DFT results

Calculations on off-center S on Ti's site in TiSi2 (Fddd) (with a the shortest axis and c the longest) with r2SCAN meta-GGA (remark: not checked against measurements) yield an E_f − E_f,min for S sites, Ti-rich limit bounded by zero native defect formation energy of 5.65 eV, an E_f − E_f,min for S sites, Si-rich limit bounded by zero native defect formation energy of 0.16 eV and an E_f − E_f,min for S sites at mid-range chemical potentials of 2.91 eV.
Calculations on S replacing Ni (SNi) in NiAl (No. 221) with r2SCAN meta-GGA (remark: not checked against measurements) yield an E_f − E_f,min for S sites, Ni-rich limit bounded by zero native defect formation energy of 1.17 eV, an E_f − E_f,min for S sites, Al-rich limit bounded by zero native defect formation energy of 0.00 eV and an E_f − E_f,min for S sites at mid-range chemical potentials of 0.14 eV.
With DFT (PBEsol), we obtain for the S interstitial (S_i) in CuAl2 (No. 140) (remark: not checked against measurements) an E_f − E_f,min for S sites, Cu-rich limit bounded by zero native defect formation energy of 0.31 eV, an E_f − E_f,min for S sites, Al-rich limit bounded by zero native defect formation energy of 0.00 eV and an E_f − E_f,min for S sites at mid-range chemical potentials of 0.08 eV.